Computed values

[RPBE//rev-vdW-DF2] step MoO2F2* + Si* → MoO2F* + SiF* on Mo(110) with a preadsorbed Si coverage of 10.7 nm⁻², 1.12 nm² cell (remark: the surface itself rearranges): ΔETS relative to the clean surface (gas-phase reference for both) = 1.86 eV
[transition-state theory on HSE06-D3(BJ)//r2SCAN+rVV10] (001)-(2×1) surface of Ge, clean away from the reaction site, reaction In(CH3)2* → InCH3* + CH3* (decomposition of an adsorbed fragment; the group's CH3 moves to a surface Ge atom that is three or more bonds from its site, and its In atom bonds to a surface Ge atom that is two bonds from its site) at the two atoms of one dimer (Ge-In(CH3)2 and Ge-CH3), 2.56 nm² cell (remark: r2SCAN+rVV10 missed its lab check on barriers; the reference surface relaxed to a lower form): log10 of the rate constant in s⁻¹ at 300 °C = 6.7, log10 of the rate constant in s⁻¹ at 400 °C = 7.4, log10 of the rate constant in s⁻¹ at 500 °C = 8.0
[harmonic transition-state theory on RPBE//rev-vdW-DF2] reaction C6H6* → cyclo[CCHCHCHCHCH]* + H* on Si-terminated tetragonal WSi2(112) precovered with 14.5 Si per nm², 1.24 nm² cell (remark: the layer rearranges into a lower form than its reference; an adsorbed state may be short-lived; the search may have missed a lower arrangement of the layer; the reactant is unbound in this method, so this means little): 200 °C forward rate constant, log10(k/s⁻¹) = 6.1, 300 °C forward rate constant, log10(k/s⁻¹) = 7.4, 400 °C forward rate constant, log10(k/s⁻¹) = 8.3
[G0W0@ωB97X-D3(BJ)//ωB97X-D3(BJ)] gaseous Mo(O)HCl, name: chlorohydridooxomolybdenum (remark: not checked against measurements): binding energy of the occupied level numbered 7 from the HOMO, degenerate sets counted once = 13.2 eV, binding energy of the occupied level numbered 8 from the HOMO, degenerate sets counted once = 13.5 eV, binding energy of the occupied level numbered 9 from the HOMO, degenerate sets counted once = 14.3 eV, binding energy of the occupied level numbered 10 from the HOMO, degenerate sets counted once = 14.8 eV, binding energy of the occupied level numbered 11 from the HOMO, degenerate sets counted once = 24.8 eV, binding energy of the occupied level numbered 12 from the HOMO, degenerate sets counted once = 28.9 eV